Computed values

When rhombohedral PrZnPO is calculated with r²SCAN, the number of electrons in occupied 2p states per O atom is 4.8 and the centroid of the occupied O 2p PDOS (E_VBM = 0) is -3.98 eV.
When NaTlSiO4 (space group Pnma) is calculated with r²SCAN, the number of electrons in occupied 2p states per O atom is 5.1 and the centroid of the occupied O 2p PDOS (E_VBM = 0) is -2.18 eV.